{"compound": "NiNd2Ge3", "space_group": "Pmm2, #25", "method": "r2SCAN meta-GGA", "atomic volume [Å³ per atom]": 21.2}
{"compound": "GaAs doped to 10^17 cm⁻³ with zinc, grown at 1000 °C in 10^−4 bar of hydrogen with the anion chemical potential a fraction 0.37 of the way from the anion-poor to the anion-rich limit, and subsequently annealed at 600 °C", "method": "HSE (33% exact exchange) defect energies in mass action", "log10 hole carrier concentration (cm-3)": 16.98, "decimal logarithm of the solubility in atoms per cubic centimetre": 20.17, "thermodynamic supersaturation [eV]": -1.52}
{"compound": "Rh2(acetylenedicarboxylate)(acetylenedicarboxylate)(pyrazine)", "method": "PBE-D4", "BE of CF4 [kJ/mol]": 21.3, "BE of NF3 [kJ/mol]": 16.9, "BE of CHF3 [kJ/mol]": 29.2, "Df [Å]": 5.7}
{"compound": "CuKrI", "space_group": "P4/nmm, #129", "method": "DD-r²SCANH with spin-orbit coupling", "computed electronic band gap [eV]": 4.59}
{"compound": "Bi2O2Se", "space_group": "I4/mmm", "system": "(001) surface", "method": "r²SCAN+rVV10", "remark": "may be polar", "surface energy γ [J m-2]": 1.67}
{"compound": "V4Lu3PbO16", "space_group": "I-4, #82", "system": "gap: HSE06, wavelength: 589, thickness: 500", "method": "r²SCAN with independent particles and HSE06's gap, where absorption reaches 1 per μm", "remark": "by direct transitions alone, 0.02 eV above the indirect gap", "photon energy at which the absorption coefficient reaches 1 μm⁻¹ [eV]": 1.59}
{"compound": "VRe2Si2", "space_group": "I4/mmm", "system": "interstitial H", "method": "DFT (PBEsol)", "Eb of one added H atom [eV]": -0.53, "volume occupied by a single inserted H atom [Å3]": 3.0, "change in total magnetic moment of the cell on adding one H atom [μ_B]": 0.00}
{"compound": "PdPtBe2", "space_group": "Fm-3m", "system": "(111) surface", "method": "DFT (PBE)", "work function [eV]": 4.74}
{"compound": "CH3/H-functionalized Ge(111) (CH3:H = 2:1, ε = −0.5%)", "method": "DFT (PBEsol)", "ΔE of the grafting reaction [eV per site]": 0.304}
{"compound": "perovskite MgKF3", "method": "DFT-LDA", "net magnetization [Bohr magnetons per atom]": 0.00}
{"compound": "Y2Ba3O5Se", "space_group": "P4/mmm, #123", "method": "r2SCAN meta-GGA", "theoretical density [g/cm^3]": 5.56, "energy relative to competing phases [meV per atom]": 25, "cohesive energy Ec [eV/atom]": 6.02}
{"compound": "SnSiS3", "space_group": "C2/c, #15", "method": "r²SCAN+rVV10", "heat of formation [eV/atom]": -0.55}